First-principles data

| formula | symmetry | theory | result |
|---|---|---|---|
| HfZrCo2Cd | C2 | r2SCAN meta-GGA | electronic DOS in a window of about ±0.4 eV centered on the Fermi energy 0.847 states/eV per atom; frequency of the highest optical mode at Γ in the computed cell 253.4 cm^-1 |
| Au3In2GaO6 | C2/m | GGA-PBEsol | electronic DOS in a window of about ±0.4 eV centered on the Fermi energy 0.165 states/eV per atom; VRH shear modulus G 41.81 GPa; Young's modulus E in the Hill approximation 114.5 GPa; Poisson's ratio νH in the Hill approximation 0.369; polycrystalline longitudinal elastic wave velocity vl 4.495 km s⁻¹; polycrystalline transverse sound velocity 2.046 km s⁻¹ |